Compound  Space group  Theory  Result
Cs2Rb2K4PdPt3Te8  No. 1  MACE-MPA-0 (machine-learned potential)  shear modulus (VRH average) 7.02 GPa; aggregate Young's modulus Y (VRH) 18.97 GPa; max. Γ phonon freq. (computed cell) 178.8 cm-1; energy relative to the composition-weighted average of CsRbK2Pt2Te4 and CsRbK2Pd2Te4 in their C2 forms -1.111 meV per atom; polycrystalline Poisson's ratio ν (Hill average) 0.351; longitudinal sound speed in the polycrystalline material 2.407 km/s
In3GaN2As2  No. 8  PET-OMAD-S+D3(BJ) (machine-learned potential)  shear modulus (VRH average) 36.86 GPa; aggregate Young's modulus Y (VRH) 97.60 GPa; polycrystalline Poisson's ratio ν (Hill average) 0.324; Vickers hardness H_V from an empirical formula 5.566 GPa; longitudinal sound speed in the polycrystalline material 4.702 km/s; v_t (polycrystal) 2.401 km/s
Hf3GaN  No. 63  PET-OMAD-S (machine-learned potential)  shear modulus (VRH average) 83.50 GPa; aggregate Young's modulus Y (VRH) 210.4 GPa; polycrystalline Poisson's ratio ν (Hill average) 0.260; longitudinal sound speed in the polycrystalline material 4.485 km/s; v_t (polycrystal) 2.554 km/s; Debye temperature Θ_D from the average sound velocity 334.9 K
Pt7Ag5  C2/m  EAM (force field)  shear modulus (VRH average) 59.47 GPa; aggregate Young's modulus Y (VRH) 163.5 GPa; polycrystalline Poisson's ratio ν (Hill average) 0.374; longitudinal sound speed in the polycrystalline material 4.133 km/s; v_t (polycrystal) 1.851 km/s; Debye temperature Θ_D from the average sound velocity 251.0 K
SrPb4Se5  No. 71  PET-OMAD-S (machine-learned potential)  shear modulus (VRH average) 22.73 GPa; aggregate Young's modulus Y (VRH) 58.74 GPa; polycrystalline Poisson's ratio ν (Hill average) 0.292; longitudinal sound speed in the polycrystalline material 3.200 km/s; v_t (polycrystal) 1.734 km/s; Debye temperature Θ_D from the average sound velocity 187.9 K
RuOsPO5  No. 15  MACE-MPA-0 (machine-learned potential)  shear modulus (VRH average) 38.19 GPa; aggregate Young's modulus Y (VRH) 103.2 GPa; max. Γ phonon freq. (computed cell) 910.9 cm-1; energy relative to the composition-weighted average of Os2PO5 and Ru2PO5 in their I41/amd forms -11.66 meV per atom; polycrystalline Poisson's ratio ν (Hill average) 0.351; longitudinal sound speed in the polycrystalline material 4.777 km/s
Ni7PdAu6Al2  No. 5  EAM (force field)  shear modulus (VRH average) 37.21 GPa; aggregate Young's modulus Y (VRH) 101.7 GPa; max. Γ phonon freq. (computed cell) 286.8 cm-1; energy relative to the composition-weighted average of Pd4Au3Al and Ni4Au3Al in their I4/mmm forms 3.825 meV per atom; polycrystalline Poisson's ratio ν (Hill average) 0.366; longitudinal sound speed in the polycrystalline material 3.731 km/s
Co3Ga4  No. 166  PET-OMat-S (machine-learned potential)  shear modulus (VRH average) 68.09 GPa; aggregate Young's modulus Y (VRH) 175.9 GPa; C11 242.7 GPa; C12 102.8 GPa; C13 83.37 GPa; C33 242.2 GPa
PtNi2CuAl4  No. 99  MACE-MPA-0 (machine-learned potential)  shear modulus (VRH average) 49.28 GPa; aggregate Young's modulus Y (VRH) 134.7 GPa; C11 201.6 GPa; C12 148.8 GPa; C13 158.2 GPa; C33 183.2 GPa
Sr3Zn3Cd2InGa6  No. 5  PET-MAD-S 1.6 (machine-learned potential)  shear modulus (VRH average) 33.24 GPa; aggregate Young's modulus Y (VRH) 82.29 GPa; max. Γ phonon freq. (computed cell) 214.8 cm-1; energy relative to the composition-weighted average of SrZnInGa2 and SrZnCdGa2 in their Imm2 forms -1.817 meV per atom; polycrystalline Poisson's ratio ν (Hill average) 0.238; longitudinal sound speed in the polycrystalline material 3.953 km/s
Zr6Al2InN3  No. 63  PET-OMat-S (machine-learned potential)  shear modulus (VRH average) 75.74 GPa; aggregate Young's modulus Y (VRH) 190.3 GPa; max. Γ phonon freq. (computed cell) 512.1 cm-1; energy relative to the composition-weighted average of Zr2InN and Zr2AlN in their P63/mmc forms 8.513 meV per atom; polycrystalline Poisson's ratio ν (Hill average) 0.256; longitudinal sound speed in the polycrystalline material 6.113 km/s
TiPdSi  No. 189  PET-MAD-S 1.6 (machine-learned potential)  shear modulus (VRH average) 83.15 GPa; aggregate Young's modulus Y (VRH) 214.4 GPa; C11 282.5 GPa; C12 101.3 GPa; C13 133.2 GPa; C33 228.7 GPa
RbLiBr2  No. 71  PET-OMAD-S (machine-learned potential)  shear modulus (VRH average) 5.92 GPa; aggregate Young's modulus Y (VRH) 15.86 GPa; polycrystalline Poisson's ratio ν (Hill average) 0.340; longitudinal sound speed in the polycrystalline material 2.672 km/s; v_t (polycrystal) 1.315 km/s; Debye temperature Θ_D from the average sound velocity 140.6 K
Pd2Au8Al  No. 12  PET-MAD-S 1.6 (machine-learned potential)  shear modulus (VRH average) 21.41 GPa; aggregate Young's modulus Y (VRH) 60.69 GPa; polycrystalline Poisson's ratio ν (Hill average) 0.418; longitudinal sound speed in the polycrystalline material 3.055 km/s; v_t (polycrystal) 1.149 km/s; Debye temperature Θ_D from the average sound velocity 151.2 K
Bi3Sb2S  No. 12  PET-OMat-S (machine-learned potential)  shear modulus (VRH average) 13.61 GPa; aggregate Young's modulus Y (VRH) 37.85 GPa; polycrystalline Poisson's ratio ν (Hill average) 0.390; longitudinal sound speed in the polycrystalline material 3.036 km/s; v_t (polycrystal) 1.289 km/s; Debye temperature Θ_D from the average sound velocity 138.9 K
MgZnGa2Al2O8  No. 44  MACE-MPA-0 (machine-learned potential)  shear modulus (VRH average) 83.30 GPa; aggregate Young's modulus Y (VRH) 215.6 GPa; max. Γ phonon freq. (computed cell) 685.9 cm-1; polycrystalline Poisson's ratio ν (Hill average) 0.294; longitudinal sound speed in the polycrystalline material 7.753 km/s; v_t (polycrystal) 4.186 km/s
InGaAsSb  No. 156  DFT-r2SCAN  shear modulus (VRH average) 30.83 GPa; aggregate Young's modulus Y (VRH) 78.01 GPa; C11 102.2 GPa; C12 37.65 GPa; C13 24.91 GPa; C33 119.1 GPa
Mn3Fe2Co2  No. 160  MEAM (force field)  shear modulus (VRH average) 54.14 GPa; aggregate Young's modulus Y (VRH) 146.7 GPa; C11 256.4 GPa; C12 128.6 GPa; C13 118.0 GPa; C33 274.0 GPa
Y5ScN6  No. 12  PET-OMat-S+D3(BJ) (machine-learned potential)  shear modulus (VRH average) 128.3 GPa; aggregate Young's modulus Y (VRH) 306.0 GPa; polycrystalline Poisson's ratio ν (Hill average) 0.192; longitudinal sound speed in the polycrystalline material 7.674 km/s; v_t (polycrystal) 4.737 km/s; Debye temperature Θ_D from the average sound velocity 647.3 K
TiVO4  P212121  MACE-MPA-0 (machine-learned potential)  shear modulus (VRH average) 67.74 GPa; aggregate Young's modulus Y (VRH) 179.9 GPa; max. Γ phonon freq. (computed cell) 760.0 cm-1; energy relative to the composition-weighted average of TiO2 and VO2 in their Pbca forms 1.706 meV per atom; polycrystalline Poisson's ratio ν (Hill average) 0.328; longitudinal sound speed in the polycrystalline material 8.019 km/s
NiAs-type MgTe  P63/mmc  DFT-PBEsol  shear modulus (VRH average) 23.29 GPa; aggregate Young's modulus Y (VRH) 60.46 GPa; C11 81.62 GPa; C12 37.90 GPa; C13 28.54 GPa; C33 96.26 GPa
Rb2PdH4  I4/mmm  PET-OMAD-S (machine-learned potential)  shear modulus (VRH average) 7.77 GPa; aggregate Young's modulus Y (VRH) 19.59 GPa; C11 21.96 GPa; C12 10.17 GPa; C13 6.93 GPa; C33 31.84 GPa
ZnCdHgS3  No. 9  Stillinger-Weber (force field)  shear modulus (VRH average) 28.02 GPa; aggregate Young's modulus Y (VRH) 73.88 GPa; max. Γ phonon freq. (computed cell) 440.8 cm-1; energy relative to the composition-weighted average of Cd2HgS3 and Zn2HgS3 in their Cmc21 forms 4.341 meV per atom; polycrystalline Poisson's ratio ν (Hill average) 0.318; longitudinal sound speed in the polycrystalline material 4.303 km/s
Cd4HgSe5  No. 119  Stillinger-Weber (force field)  shear modulus (VRH average) 28.41 GPa; aggregate Young's modulus Y (VRH) 72.34 GPa; C11 93.90 GPa; C12 27.61 GPa; C13 37.92 GPa; C33 83.58 GPa